First-principles data

Q: What does PET-OMAD-S (machine-learned potential) give for Y3CuAl3Ge2 (#189)?
A: The bulk modulus is 83 GPa.